DFT results

compound; symmetry; system; method; remark; result
tetragonal TiRb2Cl4Br2; I4/mmm, no. 139; -; MS-PBEl; doubtful; orientationally averaged effective hole mass (harmonic average) 1.625 m_0
orthorhombic Al8Cu2IrRu; C222, no. 21; zinc atom occupying an aluminum lattice site (Zn_Al) (next to 11 Al, 2 Cu, 1 Ir and 1 Ru), 1-in-24 replacement; HSE06; -; energy of substitution 0.59 eV
rhombohedral Mo2Ta5; R-3m, no. 166; (0001) slab, d_slab = 13.0 Å; PBEsol; -; density of states N(E) averaged over approximately EF ± 0.2 eV 1.144 states/eV per atom
tetragonal FeMgO2; P4/mmm, no. 123; -; LAK; -; net spin moment 1.00 Bohr magnetons per atom
rhombohedral Ni2Ti2GeSi; R3m, no. 160; platinum atom occupying a nickel lattice site (Pt_Ni) (next to 1 Ge, 3 Si and 4 Ti), 1-in-8 replacement; HSE06; -; "computed widest band gap in the vicinity of the Fermi level 0.746 eV; computed energy separation between the highest filled and lowest empty states 0.746 eV"
orthorhombic Ga8RhSc2; Cmmm, no. 65; neutral gallium vacancy defect (Vac_Ga) (site 3 of 3), pure-element reservoirs, 33-atom supercell; PBEsol; -; defect formation energy 1.38 eV
rhombohedral IrLiNa2Cl6; R3, no. 146; lead atom occupying a sodium lattice site (Pb_Na) (site 1 of 2), 1-in-8 replacement; mBEEF; -; "total spin magnetic moment of the cell 0.997 Bohr magnetons; largest local spin magnetic moment μ_spin 0.195 Bohr magnetons"
rock-salt InP; Fm-3m; Ge substituting for P, 1 in 16; AM05; -; density of states N(E) averaged over approximately EF ± 0.4 eV 0.497 states/eV per atom